Computed values

Formula	Space group	System	observed	Functional	Remark	Result
ordered Ge0.8Si0.2 (0 0 1)	#12	hydrogen-terminated film, 11.0 Å thick	bulk Ge0.8Si0.2 (alloy, Fd-3m): band gap = 0.86 eV (single crystal)	DFT (LDA)	-	calculated E_gap 1.15 eV
Si2CGe	#31	-	-	r²SCAN+D3(BJ)	-	DOS near EF (about ±0.4 eV) 0.148 states/eV per atom
Ga3Se2S	Cm	-	-	PBE+D3(BJ)	-	average spacing between neighboring layers 7.869 Å
Al3Zn	#194	-	-	DFT-PBEsol	-	average volume per atom 16.0 Å3/atom
Ag	-	-	-	rSCAN	-	⟨vF⟩ 15.04 10⁵ m/s
ZrN	#139	substitutional carbon on the nitrogen site, 25% C-doped, under -3% (001) epitaxial strain	-	PBE+SOC	-	DOS near EF (about ±0.4 eV) 0.267 states/eV per atom
WC-type MoN (11-20)	-	4.3-Å-thick slab	MoN (phase not stated): work function = 5.33 eV (capacitor top electrode material)	DFT (r2SCAN)	-	E_vac − EF 4.07 eV
HfSi	-	(100) film, about 14 Å thick, with Pd for the outermost Hf	-	DFT-PBE	-	average nearest-neighbor distance 2.541 Å; thickness between the outermost atoms 11.39 Å; shortest interatomic distance between a substituted site and the remainder of the film 2.421 Å
AlIn7Ga4As12	P1	-	-	DFT-PBE	-	mass per unit volume 5.137 g/cc; average nearest-neighbor distance 2.545 Å; lattice parameter a 8.161 Å; lattice parameter b 8.458 Å; lattice constant c 10.96 Å; mean bond length at the In site for 4-fold coordination 2.657 Å
SnGe7Se8	Cm	Cl substituting for Se (site 6 of 6), 1 in 16	-	optB88-vdW	doubtful: it includes the strain energy of another functional's geometry	energy of substitution 0.00 eV
Hf2ZrS5Se	#8	-	-	PET-OMat-S+D3(BJ) (machine-learned potential)	-	lowest q = 0 optical phonon frequency ν_opt (minus sign if imaginary) 59.20 cm⁻¹
InAl4GaN6	#8	-	-	DFT-PBEsol	-	mean bond length at the Ga site for 4-fold coordination 1.977 Å; mean bond length at the Al site for 4-fold coordination 1.903 Å